crystal; space group; case; functional; Ga surface-atom displacement along the outward normal, referenced to the slab center [Å]
Ca-Pt-Ga compound CaPtGa₂; Cmcm; (001) surface, outermost layer Ga, subsurface CaPt; DFT (r2SCAN); -0.08